Calculated properties

Crystal	Symmetry	Theory	Result
Ca6Pd2Ag	#71	r2SCAN	average Bader volume per Ca atom 20.0 Å3; average Bader volume per Pd atom 44.5 Å3; average Bader volume per Ag atom 53.5 Å3
Zr3Zn2Ga4	C2/m	r2SCAN	average Bader volume per Zr atom 15.6 Å3; average Bader volume per Zn atom 16.1 Å3; average Bader volume per Ga atom 18.9 Å3
Mg6SiO8	#225	r2SCAN	average Bader volume per Mg atom 4.5 Å3; average Bader volume per Si atom 2.6 Å3; average Bader volume per O atom 14.2 Å3
La5As4Se	#71	r2SCAN+rVV10	average Bader volume per La atom 23.1 Å3; average Bader volume per As atom 35.5 Å3; average Bader volume per Se atom 34.0 Å3
Tl4GeSiS6	P1	r2SCAN+rVV10	average Bader volume per Tl atom 30.0 Å3; average Bader volume per Ge atom 12.6 Å3; average Bader volume per Si atom 5.7 Å3; average Bader volume per S atom 29.1 Å3
CaMnCoP2	#119	r2SCAN	average Bader volume per Ca atom 13.5 Å3; average Bader volume per Mn atom 11.1 Å3; average Bader volume per Co atom 12.4 Å3; average Bader volume per P atom 21.9 Å3
Ba3Mg2Bi2Sb2	C2/m	r2SCAN+rVV10	average Bader volume per Ba atom 30.1 Å3; average Bader volume per Mg atom 8.7 Å3; average Bader volume per Bi atom 59.5 Å3; average Bader volume per Sb atom 48.5 Å3
MnC6O6N2H6S2F6	#2	r2SCAN+U+rVV10	average Bader volume per F atom 15.5 Å3
TaNb6W5	#71	r2SCAN	average Bader volume per Ta atom 17.2 Å3; average Bader volume per Nb atom 14.7 Å3; average Bader volume per W atom 19.7 Å3
Y6MgZn5	#71	r2SCAN	average Bader volume per Y atom 18.4 Å3; average Bader volume per Mg atom 17.6 Å3; average Bader volume per Zn atom 30.4 Å3
La2YGa2	#127	r2SCAN	average Bader volume per La atom 27.1 Å3; average Bader volume per Y atom 25.8 Å3; average Bader volume per Ga atom 31.8 Å3
AgPSe3F6	#12	r2SCAN+rVV10	average Bader volume per Ag atom 20.4 Å3; average Bader volume per P atom 2.1 Å3; average Bader volume per Se atom 24.7 Å3; average Bader volume per F atom 13.5 Å3
Sc4Ni3Cu	P4/mmm	r2SCAN	average Bader volume per Sc atom 11.0 Å3; average Bader volume per Ni atom 20.7 Å3; average Bader volume per Cu atom 21.3 Å3
Sc4Pd2Pt3	C2/m	r2SCAN	average Bader volume per Sc atom 10.2 Å3; average Bader volume per Pd atom 20.8 Å3; average Bader volume per Pt atom 24.5 Å3
C16H20MnN2O18	#2	r2SCAN+U+rVV10	average Bader volume per N atom 6.8 Å3; average Bader volume per H atom 3.0 Å3; average Bader volume per Mn atom 10.0 Å3; average Bader volume per C atom 8.6 Å3; average Bader volume per O atom 16.4 Å3
Sc2PtZn	#123	r2SCAN	average Bader volume per Sc atom 11.0 Å3; average Bader volume per Pt atom 28.5 Å3; average Bader volume per Zn atom 21.1 Å3
Ca2Au4ZnSi3	#115	r2SCAN	average Bader volume per Ca atom 13.8 Å3; average Bader volume per Au atom 25.2 Å3; average Bader volume per Zn atom 14.2 Å3; average Bader volume per Si atom 16.1 Å3
RaLaBr4	#15	r2SCAN+rVV10	average Bader volume per Ra atom 31.5 Å3; average Bader volume per La atom 23.1 Å3; average Bader volume per Br atom 37.5 Å3
Mg3Pd12Te	P4/mmm	r2SCAN	average Bader volume per Mg atom 5.4 Å3; average Bader volume per Pd atom 17.8 Å3; average Bader volume per Te atom 18.5 Å3
Nb2O5 (niobia)	#1	r2SCAN	average Bader volume per Nb atom 9.5 Å3; average Bader volume per O atom 15.4 Å3
CuZn4Al	Fmmm	r2SCAN	average Bader volume per Cu atom 16.4 Å3; average Bader volume per Zn atom 15.9 Å3; average Bader volume per Al atom 9.8 Å3
CaMgPtSn	#38	r2SCAN	average Bader volume per Ca atom 14.6 Å3; average Bader volume per Mg atom 7.8 Å3; average Bader volume per Pt atom 35.8 Å3; average Bader volume per Sn atom 31.3 Å3
Ba3Cu6Ga5	Immm	r2SCAN	average Bader volume per Ba atom 26.6 Å3; average Bader volume per Cu atom 16.2 Å3; average Bader volume per Ga atom 22.2 Å3
Sr3Ag2Al9	#71	r2SCAN	average Bader volume per Sr atom 18.7 Å3; average Bader volume per Ag atom 25.7 Å3; average Bader volume per Al atom 21.7 Å3